Calculated properties

Q: What does optB88-vdW//rev-vdW-DF2 give for the reaction CH3CH2OH* + F* → CH3CH2O* + HF* on Mo(110) precovered with 10.7 F per nm² (1.12 nm² cell) (remark: the same calculation in rev-vdW-DF2 missed its lab check on clean surfaces' barriers; an adsorbed state may be short-lived; the layer has a lower arrangement that the search missed)?
A: The transition-state energy relative to the separately adsorbed products is 0.77 eV.

Q: What does rev-vdW-DF2 give for the reaction SiCl2SiCl3* → SiCl3* + SiCl2* on Si-terminated tetragonal MoSi2(112) precovered with 7.3 N per nm² (1.24 nm² cell) (remark: this method missed its lab check on clean surfaces' barriers; the surface itself rearranges; the layer rearranges into a lower form than its reference; the layer has a lower arrangement that the search missed; may include a further rebuilding of the surface; a lower path, on which other bonds change too, may exist)?
A: The transition-state energy relative to the separately adsorbed products is 1.47 eV.

Q: What does RPBE//rev-vdW-DF2 give for CO2* → CO* + O* on Rh(111) precovered with 9.9 O/nm² (surface cell area 1.01 nm²) (remark: the layer rearranges into a higher form than its reference, and a lower one may exist; the search may have missed a lower arrangement of the layer)?
A: The transition-state energy relative to the separately adsorbed products is 0.92 eV, the apparent activation barrier, referenced to the gas-phase reactant is 3.00 eV and the change in transition-state energy from the clean surface, with both energies relative to the gas is 1.92 eV.

Q: What does rev-vdW-DF2 give for the reaction O2* → 2 O* on Ru(0001) precovered with 1.3 dmbd per nm² (1.59 nm² cell, dmbd: 2,3-dimethylbutadiene) (remark: this method missed its lab check on clean surfaces' barriers)?
A: The transition-state energy relative to the separately adsorbed products is 3.95 eV.

Q: What does RPBE//rev-vdW-DF2 give for RuF4(ads) → RuF3(ads) + F(ads) on RuAl(100) (Al termination, C precoverage 7.4 nm⁻²) (surface cell area 1.07 nm²) (remark: the surface itself rearranges; the layer rearranges into a lower form than its reference; the layer has a lower arrangement that the search missed; the search may have missed a lower arrangement of the layer; further bonds break past the saddle)?
A: The transition-state energy relative to the separately adsorbed products is 0.55 eV.

Q: What does rev-vdW-DF2 give for the reaction CH3C(CH3)NC* → CH3C(CH2)NC* + H* on Ni/Si-terminated NiSi(111) precovered with 13.0 Si per nm² (1.16 nm² cell) (remark: this method missed its lab check on clean surfaces' barriers; the surface itself rearranges)?
A: The transition-state energy relative to the separately adsorbed products is 0.98 eV.

Q: What does RPBE//rev-vdW-DF2 give for chlorine transfer to the surface (Al(CH3)2Cl* → Al(CH3)2* + Cl*) on θ-CuAl2(001) with Al termination and an initial Cu adatom density of 21.9 nm⁻² (surface cell area 1.46 nm²) (remark: the surface itself rearranges; the layer rearranges into a lower form than its reference; an adsorbed state may be short-lived; the layer has a lower arrangement that the search missed; the barrier may be too high, as the path starts above the reactants' lowest state; counts from the reactant's rearranged layer; the top may be too high, as its layer is in a higher form than the reactant's; the layer is metastable)?
A: The transition-state energy relative to the separately adsorbed products is 1.30 eV.

Task: estimate the optB88-vdW//rev-vdW-DF2 result for the reaction ScCl* → Sc* + Cl* on Al/Sc-terminated Al3Sc(111) precovered with 12.1 N per nm² (surface cell area 1.16 nm²) (remark: the same calculation in rev-vdW-DF2 missed its lab check on clean surfaces' barriers; the surface itself rearranges; the layer rearranges into a higher form than its reference, and a lower one may exist; the layer rearranges into a lower form than its reference; the layer has a lower arrangement that the search missed; the barrier may be too high, as the path starts above the reactants' lowest state; may include a further rebuilding of the surface).
Answer: transition-state energy relative to the separately adsorbed products 0.88 eV